Calculated properties

La2BiS (R-3m) by HISS -> N(E) within ~0.4 eV of EF 0.352 states/eV per atom
TaMo3Ge4Si4 (Pm) by hybrid DFT (HSE06) -> N(E) within ~0.4 eV of EF 0.154 states/eV per atom
MoP2 (Cmc21), Cd_{Mo}, 1/12 substitution by DFT (r2SCAN) -> N(E) within ~0.4 eV of EF 0.222 states/eV per atom
ordered Ta2.5Nb0.5Si2 (P4/m) by rSCAN -> N(E) within ~0.4 eV of EF 0.520 states/eV per atom
La2Pt2SiGe3 (Amm2) by DFT (r2SCAN) -> N(E) within ~0.4 eV of EF 0.361 states/eV per atom, arithmetic mean of the Voigt and Reuss shear moduli 49.97 GPa, E_VRH 130.1 GPa, LaPtGe2–LaPtSi2 mixing energy (Cmcm endmembers as reference) 25.40 meV atom⁻¹, Poisson's ratio νH in the Hill approximation 0.302, speed of sound (longitudinal, polycrystalline) 4.399 km s⁻¹
4Hb-TaSe2 (P63/mmc), V substituting for Ta (site 2 of 2), 6.25% V by HSE06+D3(BJ) -> N(E) within ~0.4 eV of EF 0.320 states/eV per atom, spin polarisation near the Fermi level -7.48 %, maximum local spin moment 1.929 μB
AuIn2 (Fm-3m), Ni_{In}, 1/16 substitution by hybrid DFT (HSE06) -> N(E) within ~0.4 eV of EF 0.344 states/eV per atom
Pt3Si (Pnma) by optB88-vdW -> N(E) within ~0.4 eV of EF 0.323 states/eV per atom